First-principles data

According to rev-vdW-DF2, an isolated sheet of orthorhombic InAlS2Se (space group Cmc21, No. 36) (1 monolayer) has an ionization energy of 6.83 eV. According to PBEsol, the (100) surface of BaNiAuP (space group P4/nmm) (3.9 Å film) has an ionization energy of 4.56 eV. According to rVV10, an isolated sheet of monoclinic As2O3 (arsenic trioxide) (space group C2, No. 5) (N = 4 layers) has an ionization energy of 6.07 eV. According to PBEsol, the (010) surface of Ba2HgAsSb (space group P21/m) (4.7 Å film) has an ionization energy of 3.69 eV. According to HISS+SOC, an isolated sheet of monoclinic CaThI6 (space group C2/m, No. 12) (1 monolayer) has an ionization energy of 7.25 eV. According to LDA, the (100) orthorhombic AgSbS surface (space group Pnma, No. 62) (12.3 Å thin film) has an ionization energy of 4.92 eV. At the HSE06 level, the (001) orthorhombic Ba5P4 surface (space group Cmce, No. 64) (16.7 Å thin film) shows an ionization energy of 2.34 eV. According to LDA, the (100) surface of Tl2ZnF4 (space group I4/mmm) (6.2 Å film) has an ionization energy of 6.13 eV. According to TASK, the (100) tetragonal FrNa2SbS4 surface (space group I-42m, No. 121) (11.0 Å thin film) has an ionization energy of 6.02 eV. According to r²SCAN+D3(BJ), an isolated sheet of monoclinic BiTe2 (space group C2/m, No. 12) (N = 2 layers) (remark: doubtful) has an ionization energy of 4.70 eV. At the N12 level, the (100) surface of Rb4KI5 (space group I4/mmm) (10.2 Å film) shows an ionization energy of 4.98 eV. According to WC, the (100) tetragonal NaBeP surface (space group P4/nmm, No. 129) (9.4 Å thin film) has an ionization energy of 3.67 eV. At the HISS level, an isolated sheet of PdF4 (palladium tetrafluoride) shows an ionization energy of 11.70 eV. At the HSE12 level, the (010) surface of BaZnO2 (space group Pna21) (11.0 Å film) shows an ionization energy of 4.80 eV. At the PBEsol level, the (001) monoclinic FeSbSe surface (space group P21/c, No. 14) (11.3 Å thin film) (remark: doubtful) shows an ionization energy of 4.64 eV. At the HSE06 level, the (100) triclinic SrCl4 surface (space group P-1, No. 2) (5.1 Å thin film) shows an ionization energy of 8.52 eV. At the HSE06 level, the (100) surface of CdZn4S3Se2 (space group I-4m2) (5.9 Å film) shows an ionization energy of 6.03 eV. At the r2SCAN level, the (11-20) trigonal CsScGeBr6 surface (space group P312, No. 149) (14.0 Å thin film) shows an ionization energy of 6.64 eV. According to WC, the (010) orthorhombic Mg2ZnO3 surface (space group Cmmm, No. 65) (19.1 Å thin film) has an ionization energy of 4.49 eV. At the MVS level, the (001) antiferroelectric potassium cyanide surface (5.3 Å thin film) shows an ionization energy of 6.64 eV. According to HSE06+D3(BJ), an isolated sheet of rhombohedral ScSiSe3 (space group R-3, No. 148) (N = 4 layers) has an ionization energy of 6.69 eV. At the HSE06 level, the (100) surface of CsRbH2Cl4 (space group I422) (7.2 Å film) shows an ionization energy of 7.87 eV. At the PBEsol level, the (11-20) trigonal Cd2Hg2SSe3 surface (space group P3m1, No. 156) (4.3 Å thin film) shows an ionization energy of 5.70 eV. According to LDA, the (010) monoclinic CuZnGaSe3 surface (space group Cm, No. 8) (5.9 Å thin film) has an ionization energy of 5.42 eV. According to HSE06, the (001) face of monoclinic SrMoO4 (strontium molybdate) (space group P21/c, No. 14) (3.5 Å thin film) has an ionization energy of 8.23 eV. According to HSE06, the (11-20) surface of YScAu2Ge2 (space group P3m1) (4.4 Å film) has an ionization energy of 4.29 eV. At the HISS level, the (001) face of monoclinic KAuI4 (potassium tetraiodoaurate) (space group P21/c, No. 14) (13.5 Å thin film) shows an ionization energy of 6.45 eV. According to r²SCAN+rVV10, the (100) surface of Ni2Ge3O8 (space group C2/m) (14.1 Å film) has an ionization energy of 5.59 eV. According to PBEsol, a (10-10) slab of BaO (barium oxide) (~8 Å thick, outermost Ba replaced by Ca) has an ionization energy of 3.68 eV. At the HISS level, the (111) cubic Rb2MnI6 surface (space group Fm-3m, No. 225) (6.4 Å thin film) shows an ionization energy of 6.36 eV. At the HSE06 level, the (001) surface of Ge2Si3 (space group C2/c) (12.4 Å film, hydrogen-capped) shows an ionization energy of 5.05 eV. According to r²SCAN+D3(BJ), an isolated sheet of orthorhombic GaAlS3 (space group Cmc21, No. 36) (1 monolayer) has an ionization energy of 7.07 eV.